Calculated properties

Calculations on ScGe2TaO8 in I-4 with MACE-MPA-0 (machine-learned potential) yield a lowest ω_opt(Γ) (< 0 if imaginary) of 131.1 cm-1. Calculations on SiC in R-3m with GFN1-xTB (tight binding) yield a lowest ω_opt(Γ) (< 0 if imaginary) of 202.2 cm-1. Calculations on CaHgFe₄O₈ in R3m, #160 with PET-OMat-S (machine-learned potential) yield a lowest ω_opt(Γ) (< 0 if imaginary) of 78.31 cm-1. Calculations on cubic rubidium triiodoplumbate in Pm3̄m, #221 with PBEsol yield a lowest ω_opt(Γ) (< 0 if imaginary) of -32.15 cm-1 and a linear birefringence (e-ray index minus o-ray index) of 0.000. With PBEsol, we obtain for In2AlAs3 in I-4m2 (on the lattice of In2AlP3) a lowest ω_opt(Γ) (< 0 if imaginary) of 33.31 cm-1. With MACE-MPA-0 (machine-learned potential), we obtain for Cu₂In₂O₅ in P6₃/mmc, #194 a lowest ω_opt(Γ) (< 0 if imaginary) of -173.4 cm-1. With PET-OMat-S (machine-learned potential), we obtain for HfTaSi₃Ge in Cm, #8 a lowest ω_opt(Γ) (< 0 if imaginary) of 61.26 cm-1. With PBEsol, we obtain for δ-tungsten mononitride (uniaxial strain ε = +1.2% along [11̄00]) a lowest ω_opt(Γ) (< 0 if imaginary) of 473.6 cm-1. Calculations on tellurium-I (pressure: 2 GPa) with PBE+D3 yield a lowest ω_opt(Γ) (< 0 if imaginary) of 77.96 cm-1. Calculations on Ti2AlC MAX phase in P63/mmc (at 6 GPa) with PBE yield a lowest ω_opt(Γ) (< 0 if imaginary) of 101.8 cm-1. With PET-OMat-S (machine-learned potential), we obtain for YAl₄N₅ in I4/mmm, #139 a lowest ω_opt(Γ) (< 0 if imaginary) of -165.4 cm-1. Calculations on Ga₂AlP₃ in I4̄m2, #119 with MACE-MPA-0 (machine-learned potential) yield a lowest ω_opt(Γ) (< 0 if imaginary) of 91.13 cm-1. With SevenNet-0 (machine-learned potential), we obtain for Sc₄AgPb in P6̄m2, #187 a lowest ω_opt(Γ) (< 0 if imaginary) of 34.79 cm-1. With PET-MAD-S 1.6 (machine-learned potential), we obtain for L10 CuNi in P4/mmm (+2% uniaxial strain along [100]) a lowest ω_opt(Γ) (< 0 if imaginary) of 214.4 cm-1. With PBE, we obtain for BaCaZr₂O₆ in Amm2, #38 a lowest ω_opt(Γ) (< 0 if imaginary) of -89.30 cm-1 and a one-third of the trace of the high-frequency dielectric tensor of 4.626. With PET-MAD-S 1.6 (machine-learned potential), we obtain for rhombohedral Bi in R-3m (+1.5% biaxial strain in the (0001) plane, other dimensions held) a lowest ω_opt(Γ) (< 0 if imaginary) of 82.46 cm-1.